{"compound": "germanium (100)-(2×1) surface passivated with one SH and one H per dimer, SH groups in a line on one side of the dimer row", "system": "reaction S-H* + MoO2Cl2 → S-MoO2Cl* + HCl (first ligand exchange), surface supercell of 1.28 nm²", "method": "transition-state theory on HSE06-D3(BJ)//r2SCAN+rVV10 with a ωB97M-V cluster correction", "remark": "r2SCAN+rVV10 missed its lab check on barriers", "log10 k_ads→TS (k in s⁻¹) at 300 °C": 5.6, "log10 k_ads→TS (k in s⁻¹) at 400 °C": 6.6}